Computed values

formula & system & theory & remark & initial-state O 1s binding-energy shift (relative to its element's mean in the defect-free film) [eV] & initial-state O 1s binding-energy shift (relative to the same atom without the defect) [eV] \\
\hline
amorphous multicomponent oxide with In, Ga and Zn cations in a mole ratio of 3:1:2 & O atom (bonded to 1 In, 1 Ga and 2 Zn; 3.08 Å from the defect) at interstitial H (charge -1; as H on metal; nearest metals In at 1.7 Å, In at 3.1 Å, In at 3.3 Å, Ga at 3.6 Å and Zn at 3.7 Å) & r2SCAN & not checked against measurements; a learned potential made the glass; usually not the lowest form at this charge; without the cell's charged background, about 0.2 eV higher per unit of positive charge; with the core hole its sign may differ & -0.01 & -0.28 \\